DFT results

| Compound | Symmetry | System | Theory | Remark | D(E) averaged from about 0.4 eV below to about 0.4 eV above E_F [states/eV per atom] |
|---|---|---|---|---|---|
| Ca3Mg2Ag | P4/mmm | substitutional indium impurity at the magnesium site (In_Mg), 1 out of 8 | DFT-PBEsol | - | 0.739 |
| IrAgCu6 | P4/mmm | neutral Cu-on-Ag antisite, 32-atom cell | DFT-r2SCAN | - | 0.566 |
| HfTi3Pt6Ni6 | Fmm2 | - | DFT-PBEsol | doubtful: the average over energy may be far from the value at the Fermi level itself, and can even change the other way | 0.541 |
| V3Rh5 | Amm2 | - | r2SCAN-L | - | 1.034 |